Calculated properties

Q: What does HSE06 give for ordered Ge0.75Si0.25O2 (space group Pmmm)?
A: The calculated smallest direct gap is 4.378 eV.

Task: estimate the evGW@r²SCAN result for ordered MgGe0.5Si0.5Sb2 (space group I-4).
Answer: calculated smallest direct gap 1.584 eV

Task: estimate the PBEsol result for Ag1 Ge1 S4 Sc1 (space group I-4).
Answer: calculated smallest direct gap 1.793 eV

Task: estimate the r²SCAN result for Cd1 Pb1 Se4 Sn2 (space group C2/m) (under biaxial strain of +1.5% in the (010) plane).
Answer: calculated smallest direct gap 0.886 eV